Simulation summary

Q: What does HSE give for Fr2CaAt4 (#139)?
A: The calculated direct gap Eg^dir is 3.79 eV.